[r2SCAN] V5Ge in Cmmm, orthorhombic: formation energy = -0.2 eV per atom
[r2SCAN] BaSrRhGe in R3m, (11-20) surface, 6.5 Å film: surface energy = 0.6 J/m²
[PBEsol] BeAg2SnSe4 in I-4, tetragonal: volume = 24 Å³ per atom
[HSE06] pyrite-type GeN2, (110) surface plane, 5.0-Å-thick slab: computed band gap = 0.0 eV
[r2SCAN] AuGaTe3 in P-1, triclinic, (010) surface plane, 6.4-Å-thick slab: electron affinity = 4.2 eV
[PBEsol] mercury (Hg) in P6_3/mmc, hexagonal, (10-11) surface plane, 10.0-Å-thick slab (remark: doubtful): work function = 4.4 eV; vs observed: Hg (solid): work function = 4.49 eV (bulk, stated for liquid or solid)
[PET-OMat-S (machine-learned potential)] Nb3V8Al in P3m1, trigonal, Ti_V (site 2 of 4), 1 out of 24: substitution energy = 0.3 eV
[PBEsol] Ni6SnTeSe in I4mm, tetragonal, (100) surface plane, 7.4-Å-thick slab: surface energy = 1.4 J/m²
[PBEsol] In4B4P2SbAs5 in I-42m, tetragonal: volume = 20 Å³ per atom
[BEEF-vdW] CoPdSi in P4/nmm, tetragonal, (100) surface plane, 3.5-Å-thick slab: density of states within about 0.2 eV of the Fermi level = 1.116 states/eV per atom, spin polarisation near the Fermi level = -66.25 %, largest spin moment on one atom = 1.190 μB
[r2SCAN] Na2TiTeO6 in R-3: lattice constant a = 5.372 Å, lattice constant c = 13.19 Å
[SevenNet-l3i5 (machine-learned potential)] LaRhPdSi2 in I-4m2: formation energy = -1.0 eV per atom
[r2SCAN+D3(BJ)-ATM] Ba4Ta2O9 in P63/m: formation energy = -3.3 eV per atom
[r2SCAN] ordered Mg0.625Zn0.375O in P2/m, monoclinic, Li_Mg (site 2 of 3), 1 out of 10: net spin moment of the cell = 0.941 μB, largest spin moment on one atom = 0.103 μB
[v2-sregTM] MgCu2SbS4 in I-42m, tetragonal: density of states within about 0.4 eV of the Fermi level = 0.322 states/eV per atom
[PBEsol] KScRu2O6 in Imm2, orthorhombic, (100) surface plane, 5.6-Å-thick slab: largest spin moment on one atom = 0.000 μB
[HSE06] SrIn5 in P6/mmm, (11-20) surface, 10.3 Å film: work function = 3.6 eV
[r2SCAN] MgLa2Pt3Sn4 in C222, orthorhombic, Zn_Sn (site 3 of 3), 1 out of 12: density of states within about 0.4 eV of the Fermi level = 0.432 states/eV per atom
[LDA] TaIrZn2 in F-43m, cubic, Ni_Zn (next to 4 Ir and 4 Zn), 1 out of 16 (remark: doubtful): net spin moment of the cell = 0.004 μB, largest spin moment on one atom = 0.001 μB
[v2-sregTM] TaRu3, (0001)-oriented film, thickness of about 9 Å, with substitution of the outermost Ru by Co (remark: doubtful): work function = 4.6 eV
[PBEsol] Y2CoAg in P4/mmm, tetragonal, Al_Co, 1 out of 8 (remark: doubtful): net spin moment of the cell = 4.344 μB
[PBEsol] Cr2AgS4 in C2/m, monoclinic, (001) surface plane, 15.8-Å-thick slab: work function = 5.1 eV
[HSE06] SrScAgSeTe2 in Cmcm, orthorhombic: lattice constant a = 4.293 Å, lattice constant b = 14.31 Å, lattice constant c = 10.68 Å, density = 5.820 g/cm³, mean distance to the nearest neighbour = 2.796 Å, shortest distance between two atoms = 2.621 Å
[PET-MAD-S 1.6 (machine-learned potential)] La3Y3P2S4 in Cm: shear modulus (Hill average) = 45.31 GPa, Young's modulus (Hill average) = 113.5 GPa, highest zone-centre vibration of the computed cell = 287.9 cm⁻¹, energy of mixing from Y3PS2 and La3PS2 in the C2/m structure = 26.53 meV/atom, Poisson's ratio (Hill average) = 0.252, longitudinal speed of sound in a polycrystal = 5.213 km/s